Pt2Mo-type VNi2 (Immm), (001) surface, 11.4 Å film; MACE-MPA-0 (machine-learned potential); surface formation energy: 2.64 J/m^2
tin(IV) sulfide (I-42d, no. 122), (110) surface plane, thickness t = 11.7 Å; r²SCAN; surface formation energy: 0.60 J/m^2
scheelite-type BaWO4 (I41/a), (001) surface, 12.9 Å film; MACE-MPA-0 (machine-learned potential); surface formation energy: 0.41 J/m^2
MnCdTe2 (R3m, no. 160), (11-20) surface plane, thickness t = 9.2 Å; PBE (remark: not the ground state); surface formation energy: 0.25 J/m^2
Zr (Fm-3m), (001) surface, 11.3 Å film; EAM (force field); surface formation energy: 1.37 J/m^2; vs experiment: Zr (α (hcp), P63/mmc): mean surface energy = 1.9 J/m²
WGeSi (I4mm, no. 107), (110) surface plane, thickness t = 11.6 Å; r²SCAN+D3(BJ)-ATM; surface formation energy: 2.42 J/m^2
monoclinic zirconium dioxide, (010) surface plane, thickness t = 7.8 Å; LDA (remark: doubtful: it includes the strain energy of another functional's geometry); surface formation energy: 2.71 J/m^2; vs experiment: ZrO2 (monoclinic, P21/c): mean surface energy = 1.9 J/m² (surface enthalpy, derived from experimental data)
ferroelectric LiTaO3 (R3c), (11-20) surface, 7.7 Å film; PET-OMAD-S (machine-learned potential); surface formation energy: 1.45 J/m^2
RuWN (P4/nmm, no. 129), (100) surface plane, thickness t = 7.1 Å; PBE; surface formation energy: 2.60 J/m^2
corundum-type rhodium sesquioxide, (0001) surface plane, thickness t = 7.0 Å; PBE; surface formation energy: 1.15 J/m^2
calcium hydride fluoride (F-43m, no. 216), (110) surface plane, thickness t = 9.7 Å; SevenNet-l3i5 (machine-learned potential); surface formation energy: 0.50 J/m^2
CdZn2S3 (I-4m2), (100) surface, 7.9 Å film; PBE+rVV10L (remark: doubtful: it includes the strain energy of another functional's geometry); surface formation energy: 0.51 J/m^2
WVN2 (Imm2, no. 44), (100) surface plane, thickness t = 7.1 Å; MACE-MPA-0 (machine-learned potential); surface formation energy: 2.04 J/m^2
alpha-quartz silicon dioxide (P3_221, no. 154), (0001) surface plane, thickness t = 7.4 Å; RPBE+D3 (remark: doubtful: it includes the strain energy of another functional's geometry); surface formation energy: 2.15 J/m^2; vs experiment: SiO2 (quartz, P3121): mean surface energy = 0.78 J/m² (powder)
HfO2 (P42/nmc), (100) surface, 21.6 Å film; rev-vdW-DF2 (remark: doubtful: it includes the strain energy of another functional's geometry); surface formation energy: 1.42 J/m^2
rutile (titania), (101) surface plane, thickness t = 7.5 Å; Buckingham (force field); surface formation energy: 1.85 J/m^2; vs experiment: TiO2 (rutile, P42/mnm): mean surface energy = 2.2 J/m² (anhydrous surface)
body-centered cubic radium, (110) surface plane, thickness t = 14.3 Å; PBEsol; surface formation energy: 0.31 J/m^2
GaTa4Se8 (F-43m), (001) surface, 10.3 Å film; r²SCAN (remark: doubtful: it includes the strain energy of another functional's geometry); surface formation energy: 0.33 J/m^2
MoRuSi (F-43m), (110) surface, 10.2 Å film; r²SCAN+rVV10 (remark: doubtful: it includes the strain energy of another functional's geometry); surface formation energy: 2.89 J/m^2
dicalcium nitride (R-3m, no. 166), (11-20) surface plane, thickness t = 3.6 Å; LDA (remark: doubtful: it includes the strain energy of another functional's geometry); surface formation energy: 0.69 J/m^2
MnP-type platinum silicide, (010) surface plane, thickness t = 5.4 Å; PBE+rVV10L (remark: doubtful: it includes the strain energy of another functional's geometry); surface formation energy: 1.74 J/m^2
Si2CN4 (Aea2, no. 41), (100) surface plane, thickness t = 5.5 Å; PET-OMat-S+D3(BJ) (machine-learned potential); surface formation energy: 1.42 J/m^2
hcp Ni (P63/mmc), (10-10) surface, 10.8 Å film; EAM (force field); surface formation energy: 1.86 J/m^2; vs experiment: Ni (Fm-3m): mean surface energy = 2.385 J/m² (high temperature, printed temperature unit doubtful)
Al2CuCo (Pmc2_1, no. 26), (010) surface plane, thickness t = 15.3 Å; vdW-DF-C09 (remark: doubtful: it includes the strain energy of another functional's geometry); surface formation energy: 2.16 J/m^2
rutile zinc difluoride, (110) surface plane, thickness t = 10.2 Å; PBEsol+D3; surface formation energy: 0.85 J/m^2
SnGeO4 (I41md), (110) surface, 9.4 Å film; PBE; surface formation energy: 0.84 J/m^2
MgCaGe (F-43m, no. 216), (110) surface plane, thickness t = 14.4 Å; r²SCAN; surface formation energy: 0.79 J/m^2
nickel monosulfide (Fm-3m, no. 225), (001) surface plane, thickness t = 9.3 Å; PET-OMat-S (machine-learned potential); surface formation energy: 0.23 J/m^2
MoSi (P213), (001) surface, 7.3 Å film; r²SCAN (remark: doubtful: it includes the strain energy of another functional's geometry); surface formation energy: 2.28 J/m^2
Ni2LaAs2 (P4/nmm, no. 129), (100) surface plane, thickness t = 4.3 Å; PET-OMat-S (machine-learned potential); surface formation energy: 0.81 J/m^2
ordered In0.5Ga0.5As0.5Sb0.5 (R3m, no. 160), (11-20) surface plane, thickness t = 4.4 Å; PBE; surface formation energy: 0.26 J/m^2
Al2CuAg (R3m, no. 160), (11-20) surface plane, thickness t = 8.6 Å; MACE-MPA-0 (machine-learned potential); surface formation energy: 0.95 J/m^2